compound & method & valence offset (film less substrate) [eV] & conduction offset (film less substrate) [eV] \\
\hline
AlGaAs₂(100) [zincblende (110)]/LaRhO₃(001) junction & r²SCAN+rVV10 with HSE06 band edges & 1.12 & 0.720 \\